Computed values

amorphous InGaZnO4 (quenching rate = 270 K/ps) with one O atom replaced by Cl, charge -1, as a chloride ion, with two electrons trapped near it, with Cl bonded to In at 2.44 Å, Zn at 2.46 Å, Zn at 2.77 Å; r2SCAN meta-GGA (remark: a learned potential made the glass; in a larger cell the conduction band may take its electrons); highest defect-mode frequency in the harmonic, fixed-host approximation: 312 1/cm; atoms-in-molecules (AIM) charge on that chlorine atom: -0.65 e
amorphous indium gallium oxide (In:Ga = 1:5 in atomic ratio) with interstitial fluorine, charge state -1, F⁻ ion bound to one Ga at 1.96 Å and one In at 2.23 Å; r2SCAN meta-GGA (remark: a learned potential made the glass); highest defect-mode frequency in the harmonic, fixed-host approximation: 396 1/cm; atoms-in-molecules (AIM) charge on that fluorine atom: -0.81 e
interstitial Cl in amorphous In-Zn oxide (In:Zn = 2:1), charge -1, as a chloride ion, with Cl bonded to Zn at 2.21 Å, In at 2.80 Å; r2SCAN meta-GGA (remark: a learned potential made the glass); highest defect-mode frequency in the harmonic, fixed-host approximation: 280 1/cm; atoms-in-molecules (AIM) charge on that chlorine atom: -0.65 e
N on O's site in amorphous Ga-Zn oxide (Ga:Zn = 5:1), charge -1, as a nitride ion, with N bonded to Ga at 1.85 Å, Ga at 1.87 Å, Zn at 2.02 Å, Ga at 2.15 Å; r2SCAN meta-GGA (remark: a learned potential made the glass); highest defect-mode frequency in the harmonic, fixed-host approximation: 724 1/cm; atoms-in-molecules (AIM) charge on that nitrogen atom: -1.63 e
amorphous indium gallium oxide (In:Ga = 2:1 in atomic ratio) with interstitial fluorine, net charge -1, threefold-coordinated fluoride, F–In distances 2.25, 2.25, 2.42 Å; r2SCAN meta-GGA (remark: a learned potential made the glass); highest defect-mode frequency in the harmonic, fixed-host approximation: 328 1/cm; atoms-in-molecules (AIM) charge on that fluorine atom: -0.80 e
F_O defect in a-In-Ga-Zn-O with a cation ratio of In:Ga:Zn = 3:2:1, charge -1, as a fluoride ion, with two electrons trapped near it, with F bonded to Ga at 2.03 Å, In at 2.27 Å, In at 2.45 Å; r2SCAN meta-GGA (remark: a learned potential made the glass); highest defect-mode frequency in the harmonic, fixed-host approximation: 318 1/cm; atoms-in-molecules (AIM) charge on that fluorine atom: -0.81 e
amorphous indium zinc oxide (In:Zn = 5:1 in atomic ratio) with interstitial fluorine, charge -1, as a fluoride ion, with F bonded to In at 2.29 Å, Zn at 2.30 Å, In at 2.35 Å, In at 2.65 Å; r2SCAN meta-GGA (remark: a learned potential made the glass); highest defect-mode frequency in the harmonic, fixed-host approximation: 310 1/cm; atoms-in-molecules (AIM) charge on that fluorine atom: -0.82 e
one extra H2O molecule (intact or dissociated into two OH groups) in amorphous In-Ga-Zn-O (In:Ga:Zn = 5:1:6), charge 0, as two hydroxyls, with O bonded to In at 2.18 Å, In at 2.29 Å, In at 2.34 Å, and O bonded to Zn at 1.98 Å, In at 2.18 Å; r2SCAN meta-GGA (remark: a learned potential made the glass); highest defect-mode frequency in the harmonic, fixed-host approximation: 3660 1/cm; mean q_Bader of that O: -1.25 e
F interstitial in amorphous In-Ga-Zn-O (In:Ga:Zn = 1:4:1), defect charge -1, fluoride anion with Ga–F bonds of 1.96 Å and 2.11 Å; r2SCAN meta-GGA (remark: a learned potential made the glass); highest defect-mode frequency in the harmonic, fixed-host approximation: 360 1/cm; atoms-in-molecules (AIM) charge on that fluorine atom: -0.79 e
amorphous Ga2O3 with one O atom replaced by N, charge -1, as a nitride ion, with N bonded to Ga at 1.83 Å, Ga at 1.86 Å, Ga at 1.93 Å, Ga at 2.10 Å; r2SCAN meta-GGA (remark: a learned potential made the glass); highest defect-mode frequency in the harmonic, fixed-host approximation: 821 1/cm; atoms-in-molecules (AIM) charge on that nitrogen atom: -1.60 e
N on O's site in amorphous Ga-Zn oxide (Ga:Zn = 1:1), charge -1, as a nitride ion, with N bonded to Ga at 1.89 Å, Zn at 1.90 Å, Zn at 1.93 Å, Zn at 1.94 Å; r2SCAN meta-GGA (remark: a learned potential made the glass); highest defect-mode frequency in the harmonic, fixed-host approximation: 717 1/cm; atoms-in-molecules (AIM) charge on that nitrogen atom: -1.54 e
interstitial F in amorphous Ga-Zn oxide (Ga:Zn = 1:2), charge -1, as a fluoride ion, with F bonded to Zn at 1.99 Å, Ga at 2.01 Å, Zn at 2.12 Å; r2SCAN meta-GGA (remark: a learned potential made the glass); highest defect-mode frequency in the harmonic, fixed-host approximation: 401 1/cm; atoms-in-molecules (AIM) charge on that fluorine atom: -0.80 e